First-principles data

CsTaF3 (Pm-3m), on the lattice of CsVF3 by PBEsol (remark: doubtful: the cells may be in different spin or electronic states, so their differences needn't come from the stated change) -> highest Gamma-point phonon wavenumber of the calculated cell 496.1 cm-1
rhombohedral In$_{3}$AlP$_{3}$Sb (No. 160), cell parameters taken from In$_{3}$AlAs$_{3}$Sb by HSE06 -> theoretical energy band gap 0.0 eV
MgPtSn (F-43m) by r2SCAN (remark: without LO-TO splitting) -> highest Γ-point phonon frequency 241 cm-1
Hf3Zr2TiSn2 (Fmmm) by PBEsol -> bulk modulus B 115 GPa
trigonal WMo$_{3}$S$_{4}$Se$_{2}$Te$_{2}$ (No. 156) by r2SCAN+D3(BJ) -> wavenumber of the lowest-lying optical phonon at the Brillouin zone centre (negative if imaginary) 17.05 cm-1
VIr5 (P4/mmm) by TM -> atomic volume 14 A^3/atom
orthorhombic Al$_{2}$SSe$_{2}$ (No. 44) by rev-vdW-DF2 -> bulk modulus B 35 GPa
B3N2P (Imm2), -1.5% biaxial strain in the (100) plane by PBEsol -> strain energy E$_{s}$ 8.326 meV/atom, average in-plane stress (σ$_{xx}$ + σ$_{yy}$)/2 (tensile > 0) -11.77 GPa